Calculated properties

Q: What does HSE06+D3(BJ) give for vanadium ditelluride [R3m] (at 1 GPa)?
A: The DOS within ~0.2 eV of E_F is 0.122 states/eV per atom, the spin polarization P close to the Fermi level is 56.06 % and the max. atomic spin moment m_s is 1.435 Bohr magnetons.

Q: What does LDA give for Ta₂Re₄W intermetallic [C2/m]?
A: The DOS within ~0.2 eV of E_F is 0.709 states/eV per atom.

Q: What does WC give for calcium disilicide [P4₂/mnm]?
A: The DOS within ~0.2 eV of E_F is 0.290 states/eV per atom.

Q: What does LDA give for the zirconium nickel germanide ZrNi₂Ge [P6₃/mmc] (+2.4% biaxial strain in the (0001) plane, other dimensions held)?
A: The DOS within ~0.2 eV of E_F is 0.694 states/eV per atom.

Q: What does PBEsol give for Ti2Mn2Co2AlGe [P-4m2]?
A: The DOS within ~0.2 eV of E_F is 1.010 states/eV per atom, the spin polarization P close to the Fermi level is -55.94 % and the max. atomic spin moment m_s is 0.356 Bohr magnetons.

Task: estimate the PBEsol result for CaPt₄In₂Sn intermetallic [R3̄m].
Answer: DOS within ~0.2 eV of E_F 0.376 states/eV per atom, Hill shear modulus 12.05 GPa, Young's modulus (Voigt–Reuss–Hill average) 35.03 GPa, single-crystal elastic constant C11 178.5 GPa, single-crystal elastic constant C12 117.2 GPa and single-crystal elastic constant C13 100.7 GPa

Task: estimate the PBEsol result for As₂B₂GaSb [Imm2] (+1% biaxial strain in the (100) plane).
Answer: DOS within ~0.2 eV of E_F 0.198 states/eV per atom, energy relative to the unstrained structure 2.629 meV atom⁻¹ and ⟨σ_∥⟩ (tension positive) 2.274 GPa

Task: estimate the LDA result for La₂Cu₆In intermetallic [P3̄m1].
Answer: DOS within ~0.2 eV of E_F 0.570 states/eV per atom

Q: What does WC give for Li2CaAg2Sb2 [R-3m] (on the lattice of Li2CaAg2As2)?
A: The DOS within ~0.2 eV of E_F is 0.157 states/eV per atom.

Task: estimate the optB86b-vdW result for vanadium digermanide [P6₂22] (+2% biaxial strain in the (0001) plane, other dimensions held) (remark: doubtful: the average over energy may be far from the value at the Fermi level itself, and can even change the other way).
Answer: DOS within ~0.2 eV of E_F 0.624 states/eV per atom

Task: estimate the HSE06 result for Sr₂PtAl intermetallic [R3m] (+1.2% biaxial strain in the (0001) plane).
Answer: DOS within ~0.2 eV of E_F 0.680 states/eV per atom, average v_F 5.303 10⁵ m/s, energy relative to the unstrained structure 2.923 meV atom⁻¹ and ⟨σ_∥⟩ (tension positive) 1.012 GPa

Q: What does PBEsol give for Sc₄Co₂NiZn intermetallic [R3̄m]?
A: The DOS within ~0.2 eV of E_F is 0.695 states/eV per atom, the Hill shear modulus is 47.73 GPa, the Young's modulus (Voigt–Reuss–Hill average) is 125.8 GPa, the single-crystal elastic constant C11 is 178.8 GPa, the single-crystal elastic constant C12 is 86.46 GPa and the single-crystal elastic constant C13 is 81.60 GPa.

Q: What does PBEsol give for CoIn₃Ni₄ intermetallic [P4/mmm]?
A: The DOS within ~0.2 eV of E_F is 0.786 states/eV per atom, the spin polarization P close to the Fermi level is -41.90 % and the max. atomic spin moment m_s is 1.625 Bohr magnetons.

Task: estimate the r²SCAN+D3(BJ) result for hafnium ditelluride [P6₃mc] (-1.6% biaxial strain in the (0001) plane).
Answer: DOS within ~0.2 eV of E_F 0.234 states/eV per atom, energy relative to the unstrained structure 5.050 meV atom⁻¹ and ⟨σ_∥⟩ (tension positive) -1.544 GPa

Q: What does PBEsol give for CIn₆N₂ [C2/m] (on the lattice of Sc6CN2)?
A: The DOS within ~0.2 eV of E_F is 0.271 states/eV per atom.

Task: estimate the MS-B86bl result for the cobalt iron arsenide CoFeAs [F4̄3m].
Answer: DOS within ~0.2 eV of E_F 1.165 states/eV per atom, average v_F 2.501 10⁵ m/s, spin polarization P close to the Fermi level -62.34 % and max. atomic spin moment m_s 1.587 Bohr magnetons

Q: What does SCAN give for TiMoReSe6 [Cm] (-1.2% biaxial strain in the (010) plane)?
A: The DOS within ~0.2 eV of E_F is 0.225 states/eV per atom.

Q: What does HSE06 give for the cobalt vanadium silicide Co₂VSi₂ [I4/mmm] (on the lattice of Co2ZrSi2)?
A: The DOS within ~0.2 eV of E_F is 0.205 states/eV per atom, the spin polarization P close to the Fermi level is -69.28 %, the Hill shear modulus is 62.21 GPa, the Young's modulus (Voigt–Reuss–Hill average) is 161.5 GPa, the single-crystal elastic constant C11 is 197.3 GPa and the single-crystal elastic constant C12 is 64.31 GPa.

Q: What does rev-vdW-DF2 give for the niobium molybdenum magnesium carbide NbMoMgC [P3̄m1]?
A: The DOS within ~0.2 eV of E_F is 0.653 states/eV per atom.

Q: What does PBEsol give for TaVCo2 [P21/m] (at 12 GPa)?
A: The DOS within ~0.2 eV of E_F is 0.851 states/eV per atom.

Task: estimate the PBEsol result for the hafnium scandium cobalt antimonide Hf₃Sc₃CoSb₂ [P6̄2m].
Answer: DOS within ~0.2 eV of E_F 1.285 states/eV per atom, Hill shear modulus 50.48 GPa, Young's modulus (Voigt–Reuss–Hill average) 129.8 GPa, single-crystal elastic constant C11 171.7 GPa, single-crystal elastic constant C12 89.19 GPa and single-crystal elastic constant C13 68.23 GPa

Task: estimate the PBEsol result for CHf₂S MAX phase (-1% biaxial strain in the (0001) plane).
Answer: DOS within ~0.2 eV of E_F 0.169 states/eV per atom, energy relative to the unstrained structure 3.546 meV atom⁻¹ and ⟨σ_∥⟩ (tension positive) -3.695 GPa

Q: What does PBEsol give for the gold tantalum telluride Au₃TaTe₄ [P4̄2m] (+2% biaxial strain in the (001) plane)?
A: The DOS within ~0.2 eV of E_F is 0.123 states/eV per atom, the energy relative to the unstrained structure is 3.593 meV atom⁻¹ and the ⟨σ_∥⟩ (tension positive) is 1.016 GPa.

Q: What does LDA (VWN) give for S₃Se₃VZr₂ [R3]?
A: The DOS within ~0.2 eV of E_F is 0.536 states/eV per atom, the spin polarization P close to the Fermi level is 89.38 % and the max. atomic spin moment m_s is 1.009 Bohr magnetons.